{"compound": "FeLaO3", "space_group": "P3m1", "system": "lattice parameters set to LaScO3 values", "method": "PBE", "net magnetic moment μ [μB/atom]": 1.00, "measured": "unstrained FeLaO3 (orthorhombic perovskite, Pnma): saturation moment per atom = 0.0088 μB (single crystal, in a saturating field, weak ferromagnetic moment of canted antiferromagnet, bulk)"}
{"compound": "Co2FeMn", "space_group": "P2/m", "system": "under biaxial strain of +1.2% in the (010) plane", "method": "PBEsol", "net magnetic moment μ [μB/atom]": 2.06}